Calculated properties

Crystal, Case, Functional, Remark, Thermochemical onset at 0 K [eV]
gas-phase dissociative electron attachment e⁻ + AlMe2(dmae) → AlMe(dmae) + CH3⁻, dmae: 2-dimethylaminoethoxo, CCSD(T)//ωB97X-D3(BJ), not checked against measurements, 3.64
gas-phase dissociative ionization e⁻ + Nb(SiMe3)F4 → NbF4⁺ + SiMe3 + 2 e⁻, -, ωB97M-V//ωB97X-D3(BJ), not checked against measurements, 10.29
gas-phase DEA reaction TaCl4(NiPr2) + e⁻ → TaCl3(NiPr2) + Cl⁻, -, B2GP-PLYP-D3(BJ)//ωB97X-D3(BJ), not checked against measurements, 0.28
gas-phase ion-pair formation e⁻ + GeCl3(hfac) → GeCl2(hfac)⁺ + Cl⁻ + e⁻, hfac: hexafluoroacetylacetonato, ωB97M-V//ωB97X-D3(BJ), not checked against measurements, 6.80